DFT results

wurtzite Ga0.75Sc0.25N with Lu on 12.5% of the cation sites, stress-free, one quasi-random Ga30Sc12Lu6N48 cell, uniform polarization reversal through the layered hexagonal structure by r2SCAN (remark: not checked against measurements) => switching barrier 190.8 meV per formula unit, energy of the reversed state relative to the start, with the dopants left in place 3.4 meV per formula unit, spontaneous polarization (half the charge switched along c) 109.9 μC/cm²
single-silanol-terminated (101) surface of α-cristobalite SiO2 with a hydroxyl density of 4.9 nm⁻², etch step (*O)2TiF2 + H2O(g) → (*O)TiF2(OH) + *OH (H2O breaking the Ti-O back bond; once the site has reacted with 1 HF; Ti in place of the reacting Si atom; the site also has a dative bond to *OH), 1.63 nm² supercell by HSE06-D3(BJ)//r²SCAN+rVV10 (remark: not checked against measurements; other bonds change too) => reaction energy (from the separated reactants to the product, at the best site found) 0.03 eV
non-crystalline In–Ga–Zn oxide with [In]:[Ga]:[Zn] = 5:1:3, In atom (neighbours O at 2.07, 2.17, 2.17, 2.17 and 2.29 Å; nearest metal Zn at 3.19 Å; 4.63 Å from the defect) at an O vacancy (charge +1; the missing O was bonded to 4 In; nearest metals In at 2.0 Å, In at 2.4 Å, In at 2.6 Å, In at 2.6 Å and Zn at 3.3 Å) by HSE06 on r²SCAN geometries (remark: not checked against measurements; a learned potential made the glass; it may ionize in a larger cell; this method's Ga and In couplings were 30 to 70% too small in two measured radicals; the isotropic part lacks core polarization) => isotropic ¹¹⁵In hyperfine coupling 148 MHz, principal ¹¹⁵In hyperfine value (smallest in size) 144 MHz, principal ¹¹⁵In hyperfine value (middle in size) 145 MHz, principal ¹¹⁵In hyperfine value (largest in size) 156 MHz
monoclinic ZrO2(001) film on an amorphous SiO2 substrate, Si atom (bonded to 4 O at 1.60 to 1.62 Å; 5.8 Å into the amorphous SiO2 from the interface) in a stack by HSE06 ΔSCF (remark: atoms' shifts narrowly missed their lab check; one small model of the interface; the frozen core made Si's shifts 12% too large in test molecules) => core-level Si 2p binding-energy shift (relative to the mean line inside the amorphous SiO2) -0.17 eV